DFT results

Formula  Symmetry  Functional  Result  expt.
1T-zirconium(IV) sulfide  -  r2SCAN+rVV10  density 3.76 g/cm³; cohesive energy 5.84 eV/atom  density 3.87 g/cm³ (C6 (CdI2 type), 298 K), cohesive energy 5.98 eV per atom (heats of formation)
C14 Laves phase ZrRe₂  -  r²SCAN  density 14.78 g/cm³; cohesive energy 7.34 eV/atom; states at Fermi level 0.76 per eV per atom  -
Mn3P4  C2/m  r²SCAN  density 5.03 g/cm³; energy above competing phases 67 meV/atom; cohesive energy 3.76 eV/atom; states at Fermi level 0.31 per eV per atom  -
N2 Na1 Nb1  R3̄m  r²SCAN  density 5.03 g/cm³; energy above competing phases -138 meV/atom; cohesive energy 5.26 eV/atom  -
Cr2 Cu1 K1 Se4  C2  r²SCAN  density 5.21 g/cm³; energy above competing phases 57 meV/atom; cohesive energy 3.55 eV/atom  -
Zr2As4O13F2  C2  r2SCAN+rVV10  density 3.62 g/cm³; cohesive energy 5.15 eV/atom  -
Mg2 O6 Ru1 Sc1  R3  r²SCAN  density 4.49 g/cm³; cohesive energy 5.61 eV/atom  -
Al2 Cs1 I7  I4₁md  PBE  density 1.09 g/cm³; energy above competing phases 27 meV/atom; cohesive energy 2.55 eV/atom  -
SrLu2O4  Cmcm  r²SCAN  density 8.45 g/cm³; energy above competing phases 33 meV/atom; cohesive energy 6.72 eV/atom  -
Co4 Fe2 Ga1 Si1  P4/mmm  r²SCAN  density 8.28 g/cm³; energy above competing phases -6 meV/atom; cohesive energy 4.82 eV/atom; states at Fermi level 0.17 per eV per atom  -
spinel mercury chromium sulfide  -  r2SCAN+rVV10  density 5.33 g/cm³; energy above competing phases -36 meV/atom; cohesive energy 3.80 eV/atom  density 5.32 g/cm³ (spinel)
F6 Hg2 V1  Imma  r2SCAN+U  density 3.01 g/cm³; energy above competing phases 38 meV/atom  -